Calculated properties

[r2SCAN] BaBi3O4SeBr (P4/nmm): volume = 20.8 Å³/atom
[r2SCAN] VS3 (Pnnm): density = 3.23 g/cm³, energy above competing phases = 89 meV/atom, cohesive energy = 4.10 eV/atom
[r2SCAN] Sr3PbHf4Ge4O20 (C2): bulk modulus = 112 GPa
[PBEsol] wurtzite FeN: net magnetic moment = 0.00 μB/atom
[r2SCAN, for the best-conducting or the mean polarisation] MgScZr2N4 (I-4m2): energy of the lowest plasmon for the best-conducting or the mean polarisation = 1.83 eV
[r2SCAN+U] Ba6Sr4Mg2Ga2OsTa2W3O30 (P3m1) (remark: without LO-TO splitting): highest zone-center phonon frequency = 862 cm-1
[HSE06] ZrGeO4 (I4_1/amd): calculated band gap = 6.31 eV
[r2SCAN] ScNb2 (P-3m1): volume = 19.5 Å³/atom
[HSEsol] KAuS (Ccc2): calculated band gap = 3.10 eV
[r2SCAN+U] FeF5 (I4/m): density = 3.20 g/cm³, states at Fermi level = 0.747 per eV per atom
[r2SCAN+rVV10] YIn11N12 (100) surface (Cmc2_1): surface energy = 1.66 J/m2
[r2SCAN] SrAgAl4Si2 (R-3m): bulk modulus = 71 GPa
[HSE06] WO3 (Pc): calculated band gap = 3.56 eV; vs lab value: optical gap = 3.05 eV (ε, single crystal, slightly reduced WO3-x, insulating phase below about 250 K)
[r2SCAN+U] MnZr(BO3)2 (R-3): bulk modulus = 146 GPa
[r2SCAN, harmonic] NaPd3Hg5 (P6/mmm), element: Na: lowest optical phonon at Γ (negative if imaginary) by r2SCAN = 33 cm⁻¹, highest phonon at Γ without the LO shift by r2SCAN = 212 cm⁻¹, lowest phonon among the waves that double the cell (negative if imaginary) by r2SCAN = 9 cm⁻¹, most imaginary phonon (negative, or 0 if there is none) by r2SCAN = 0 cm⁻¹, top of the phonon spectrum by r2SCAN = 212 cm⁻¹, mean phonon frequency by r2SCAN = 88 cm⁻¹
[r2SCAN+rVV10] Pb4HfS6 (R-3c): formation energy = -0.90 eV/atom